Within PBEsol+DMFT, trigonal MoNbS₆Sn (space group P3m1, no. 156) is found to have a largest persistent d-electron local moment in the paramagnet of 0.252 μ_B, a largest unscreened (instantaneous) d-shell local moment of 1.853 μ_B and a m*/m_band of 1.164.

orthorhombic AuGa₄PdZr₂ (space group Amm2, no. 38) was studied in MACE-MPA-0 (machine-learned potential), where its bulk modulus equals 124 GPa.

Within PBEsol, tetragonal HfPd₆Sn (space group P4/mmm, no. 123) is found to have a near-Fermi-level density of states (DOS, window half-width ≈ 0.2 eV) of 0.182 states/eV per atom.

Within r2SCAN, trigonal GeSi₅Sn₆ (space group P3m1, no. 156) (+1.5% biaxial strain in the (11-20) plane, other dimensions held) is found to have an average distance from each atom to its closest neighbor of 2.565 Å, a shortest Si nearest-neighbour distance of 2.398 Å and a longest Si bond length in the first coordination shell of 2.650 Å.

SrHOF (space group P63mc) (+1.5% shear strain between [1-100] and [11-20]) was studied in mBJ, where its average electron effective mass equals 0.61 m0.

tetragonal Ag₄AlCd₅ (space group P4/mmm, no. 123) was studied in MACE-MPA-0 (machine-learned potential), where its bulk modulus equals 60 GPa.

Within HSE06, monoclinic La₂NaSSe₃Tl (space group C2/m, no. 12) (C2/m order with 42% unlike pairs) is found to have a volume of 30 Å³/atom.

Within PBEsol, monoclinic Ge₂IrNi₃Si₂ (space group Pm, no. 6) (+2.4% uniaxial strain along [001]) is found to have a near-Fermi-level density of states (DOS, window half-width ≈ 0.2 eV) of 0.286 states/eV per atom, a total energy per atom referenced to zero strain of 3.596 meV per atom and a uniaxial normal stress (compression negative) of 3.704 GPa.

Within rev-vdW-DF2, monoclinic AgAuS₂ (space group C2/m, no. 12) (+1.5% biaxial strain in the (010) plane) is found to have a near-Fermi-level density of states (DOS, window half-width ≈ 0.2 eV) of 0.112 states/eV per atom, a total energy per atom referenced to zero strain of 1.597 meV per atom and a mean biaxial stress (tension positive) of 0.909 GPa.

rhombohedral AlN₇Sc₅Y (space group R3m, no. 160) was studied in HSE06, where its theoretical direct band gap equals 2.061 eV.

Within GW (G0W0@PBEsol), CdI2-type HfS₂ is found to have a theoretical direct band gap of 2.756 eV.

Within HSE06, trigonal AgScSe₂ (space group P3m1, no. 156) is found to have a theoretical direct band gap of 2.427 eV.

Within r2SCAN, MnFeAu4Zn2 (space group P4/mmm) is found to have a volume of 16 Å³/atom.

Within HSE06, monoclinic TaW₇ (space group C2/m, no. 12) (-1.6% uniaxial strain along [100]) is found to have a near-Fermi-level density of states (DOS, window half-width ≈ 0.2 eV) of 0.263 states/eV per atom, a total energy per atom referenced to zero strain of 4.894 meV per atom and a uniaxial normal stress (compression negative) of -6.625 GPa.

tetragonal MgSe₂Sn (space group P4/nmm, no. 129) was studied in HSE06, where its theoretical bandgap energy equals 0.5 eV.

Within PBEsol, triclinic Br₃Cl₂GeIRb₂ (space group P1, no. 1) is found to have a directionally averaged hole effective mass (harmonic mean) of 0.858 m0, a Voigt–Reuss–Hill shear modulus of 5.07 GPa, an E_Hill of 13.40 GPa, a frequency of the highest optical mode at Γ in the computed cell of 289.7 cm⁻¹, a 50th-percentile optical transition energy of 5.555 eV and a total energy minus that of the Cm configuration in which 60% of pairs are unlike of -3.225 meV per atom.

Within PBEsol, tetragonal CdMg₂SnTe₄ (space group I4̄, no. 82) is found to have an E_form of -0.5 eV per atom.

triclinic C₁₂H₁₁Cl₃CoN₆ (space group P1̄, no. 2) was studied in HSE06+D3(BJ), where its theoretical bandgap energy equals 3.7 eV.

Within PET-OMat-S (machine-learned potential), Ti3Se4 (space group C2/m) (+0.75% uniaxial strain along [001]) is found to have a total energy per atom referenced to zero strain of 0.235 meV per atom and a uniaxial normal stress (compression negative) of 0.507 GPa.

Within r2SCAN, ScGaInAlN4 (space group Pm) is found to have a volume of 13 Å³/atom.

monoclinic Cs₂Ge₂Se₅ (space group P2₁/c, no. 14) was studied in PBEsol+D3 (remark: doubtful: it includes the strain energy of another functional's geometry), where its E_form equals -0.7 eV per atom.

tetragonal AlGaPd₂Sr (space group I4̄m2, no. 119) was studied in r2SCAN+rVV10, where its near-Fermi-level density of states (DOS, window half-width ≈ 0.2 eV) equals 0.471 states/eV per atom.

Within r2SCAN+D3(BJ), InSe (space group C2/m) (-1.5% biaxial strain in the (100) plane, other dimensions held) (remark: doubtful: it relaxed to a cell whose proportions differ from the given one's by over 8%) is found to have a directionally averaged hole effective mass (harmonic mean) of 0.298 m0, a total energy per atom referenced to zero strain of 3.111 meV per atom and a mean biaxial stress (tension positive) of -1.276 GPa. Experiment gives unstrained InSe (γ, R3m) a hole mass of 0.17 m_e (along c, photoluminescence).

Within BLYP, tetragonal Br₄Cl₂IrK₂ (space group I4/mmm, no. 139) (remark: doubtful: the smearing may have much effect on the result) is found to have a magnetic moment of 0.0 μ_B/atom.